Computed values

Task: estimate the B2GP-PLYP-D3(BJ)//ωB97X-D3(BJ) result for the gas-phase dissociative electron attachment e⁻ + ZnMeF → ZnF + CH3⁻ (remark: not checked against measurements).
Answer: thermodynamic threshold energy at 0 K 3.23 eV

Task: estimate the r²SCAN-D4//ωB97X-D3(BJ) result for the gas-phase dissociative ionization e⁻ + AlMe(SH) → AlMe + SH⁺ + 2 e⁻ (remark: not checked against measurements).
Answer: thermodynamic threshold energy at 0 K 13.22 eV